We ran HSE06 on Li2RuTeO6 (Pnn2) and found that its calculated bandgap energy is 1.73 eV.
When Cs2Co3FeF12 (R-3m) is calculated with HSE06, the calculated bandgap energy is 0.00 eV.
We ran HSE06 on ZnPuCl6 (P-31m) and found that its calculated bandgap energy is 2.65 eV.
We ran HSE06 on BaAl2Te4 (Cccm) and found that its calculated bandgap energy is 2.30 eV.
When CaNbF7 (P2_1/m) is calculated with HSE06, the calculated bandgap energy is 6.77 eV.
When Tb2CBrCl (P3m1) is calculated with HSE06 (remark: 4f levels left out), the calculated bandgap energy is 1.45 eV.
When La2Te2S (Ibam) is calculated with HSE06, the calculated bandgap energy is 0.76 eV.
We ran r2SCAN+rVV10 on LiTlTiTe3 (P2_1/m) and found that its calculated bandgap energy is 0.14 eV.